When Pd2Si on SiGe(110) is calculated with r2SCAN, the interface energy is 1.00 J/m2.
When PtSi (100) [Pnma] on GaN (10-10) [P6₃mc] is calculated with r²SCAN+rVV10 (remark: this method failed a lab check: work of separation), the work of separation W_sep is 2.23 J/m2.
When Pm-3m TiTc(100) on Fd-3m Y2Ti2O7(100) is calculated with r²SCAN+rVV10 (remark: this method failed a lab check: work of separation), the work of separation W_sep is 1.97 J/m2.
We ran r²SCAN with HSE06 band edges on the a-ZrO₂–largely disordered ZnZr interface (remark: a learned potential made the glass; doubtful) and found that its Schottky barrier to the valence band is 4.251 eV.
When the SiGe (110) [F-43m]/InGaP₂ (100) [P-4m2] [zincblende (110)] interface, lattice match 3 is calculated with r²SCAN+rVV10 with HSE06 band edges (remark: this method missed its lab check), the hole barrier from SiGe into InGaP₂ is 0.59 eV and the electron barrier from InGaP₂ into SiGe is -0.19 eV.
We ran r²SCAN+rVV10 with HSE06 band edges on a Sc₂C (0001) [P-3m1] contact to ZnO (0001)A [P6₃mc] (remark: this method failed a lab check: a barrier's change between two metals on one substrate) and found that its Schottky barrier to the conduction band is 0.81 eV and its Schottky barrier to the valence band is 1.71 eV.
We ran r²SCAN+rVV10 on P-3m1 La2O3(0001) on I41/amd HfSiO4(100) and found that its work of separation W_sep is 1.93 J/m2, its shortest film–substrate distance is 2.00 Å and its potential step due to the interface dipole is -1.54 eV.
When a bilayer with PtSe₂ on top of arsenene is calculated with r²SCAN+rVV10 with HSE06 band edges, the electron barrier from arsenene into PtSe₂ is -0.419 eV.
We ran r²SCAN+rVV10 on Mo (110)/SrO (110) (remark: this method failed a lab check: a work of adhesion's change between two substrates) and found that its work of separation W_sep is 1.78 J/m2, its interfacial work of adhesion (bounded above by 2γ of the metal) is 1.78 J/m2 and its contact angle θ is 118 deg.
We ran HSE06 with spin–orbit coupling on Al0.9375Ga0.0625Sb/InAs0.875P0.125 on InAs(110) and found that its electron barrier from Al₀.₉₃₇₅Ga₀.₀₆₂₅Sb into InAs₀.₈₇₅P₀.₁₂₅ is -1.302 eV, its hole barrier from Al₀.₉₃₇₅Ga₀.₀₆₂₅Sb into InAs₀.₈₇₅P₀.₁₂₅ is 0.327 eV, its calculated energy gap of Al₀.₉₃₇₅Ga₀.₀₆₂₅Sb is 1.345 eV and its calculated energy gap of InAs₀.₈₇₅P₀.₁₂₅ is 0.370 eV.
When Fm-3m LuS(100) on Pnma CaTiO3(010) is calculated with r²SCAN+rVV10, the shortest film–substrate distance is 2.14 Å and the potential step due to the interface dipole is -1.51 eV.
We ran r²SCAN+rVV10 on NbB (001) [Cmcm] on Sr₂Ru₃O₁₀ (100) [C2/m] and found that its work of separation W_sep is 2.99 J/m2, its shortest film–substrate distance is 1.41 Å and its Φ(NbB) − Φ(Sr₂Ru₃O₁₀) is -0.69 eV.